Calculated properties

HSE06 run on triclinic Bi6TeO12 (P-1, triclinic) finished: calculated least direct gap = 3.68 eV
rev-vdW-DF2 run on cubic MoFeGe (F-43m, cubic) finished: density = 8.52 g/cm³, energy above competing phases = -62 meV/atom, states at Fermi level = 0.04 per eV per atom
r2SCAN+rVV10 run on tetragonal MgIn2SnP4 (I-42m, tetragonal) finished: formation energy = -0.4 eV per atom
r2SCAN run on orthorhombic MgBe2O3 (Cmc2_1, orthorhombic) finished: bulk modulus = 186 GPa
r2SCAN run on ScMgNiGa2Al10 (P4mm) finished: net magnetic moment = 0.0 μB per atom
r2SCAN run on tetragonal TiCu2H3 (P4/nmm, tetragonal) finished: bulk modulus = 138 GPa
r2SCAN+rVV10 run on monoclinic ZnSnSbP (Cc, monoclinic) finished: formation energy = -0.1 eV per atom
r2SCAN run on rhombohedral FeRu3Si4 (01-18) (R-3m, rhombohedral), no spin finished: surface energy = 1.6 J/m²
r2SCAN run on hexagonal TaMoN2 (P-6m2, hexagonal) finished: shear modulus = 196 GPa, Young's modulus = 498 GPa
r2SCAN run on orthorhombic ScInMoO6 (Pbcn, orthorhombic) finished: volume = 12 Å³ per atom
r2SCAN run on rhombohedral LiSbS2 (R-3m, rhombohedral) finished: formation energy = -0.7 eV per atom
derived from AMSET without the carriers' screening of phonons (r2SCAN's bands fitted to HSE06's, with spin-orbit coupling), and from the phonons' Boltzmann equation (r2SCAN) run on cubic Th3As4 (I-43d, cubic), temperature: 300 finished: peak figure of merit with holes at 600 K for the lattice scaled from 300 K = 0.99
HSE06 run on tetragonal Be2SiAs2Te (I-4m2, tetragonal) finished: calculated least direct gap = 1.62 eV, calculated band gap with spin-orbit coupling = 1.25 eV
Boltzmann equation in PET-MAD, on a structure that the potential relaxed and DFT didn't run on orthorhombic CaGeO3 (Pnma, orthorhombic), temperature: 300, grain: 20 finished: mean lattice thermal conductivity in grains of 20 nm at 300 K by the Boltzmann equation in a learned potential = 4.68 W/(m K)
r2SCAN run on orthorhombic Y2W3O12 finished: bulk modulus = 34 GPa
r2SCAN run on rhombohedral Al4BiSb3 (R3m, rhombohedral) finished: net magnetic moment = 0.0 μB per atom
HSE06 run on Bi8SiF6 (P1) finished: calculated band gap = 0.8 eV
r2SCAN+rVV10 run on Sr2B6O11 (P2/c) finished: formation energy = -2.8 eV per atom
r2SCAN+rVV10 run on rhombohedral Mo8BS16Br3 (R3, rhombohedral) finished: net magnetic moment = 0.0 μB per atom
r2SCAN run on orthorhombic Be3GeS5 (C222_1, orthorhombic) finished: shear modulus = 53 GPa, Young's modulus = 127 GPa
r2SCAN+rVV10 run on orthorhombic ZnSiAs2 (Pmc2_1, orthorhombic) finished: net magnetic moment = 0.0 μB per atom
r2SCAN+rVV10 run on InCl2F (Immm) finished: net magnetic moment = 0.0 μB per atom
HSE06 run on monoclinic ordered Ba0.5Ca0.5SnTeO6 (P2_1, monoclinic) finished: calculated band gap = 3.5 eV
Boltzmann equation in the hybrid HSE06, with Li's mass set to 1 run on 2H-LiTaS2 (P63/mmc), temperature: 300, mass of: Li, mass: 1.0 finished: mean lattice thermal conductivity at 300 K by the Boltzmann equation in HSE06, with one element's mass changed = 34.49 W/(m K), lattice thermal conductivity in its best direction at 300 K by the Boltzmann equation in HSE06, with one element's mass changed = 48.22 W/(m K), lattice thermal conductivity in its worst direction at 300 K by the Boltzmann equation in HSE06, with one element's mass changed = 7.03 W/(m K), ratio of the best direction's lattice thermal conductivity to the worst's at 300 K by the Boltzmann equation in HSE06, with one element's mass changed = 6.86, mean lattice thermal conductivity with one isotope of each element at 300 K by the Boltzmann equation in HSE06, with one element's mass changed = 36.15 W/(m K), mean width of the phonons, as a share of their frequency, at 300 K by the Boltzmann equation in HSE06, with one element's mass changed = 1.20 %